We ran HSE06 on InScN₂ [P-3m1, trigonal] (P-3m1 atomic arrangement with 25% mixed pairs) and found that its E_rel (reference: P-3m1 ordering, 50% unlike pairs) is -7.328 meV per atom.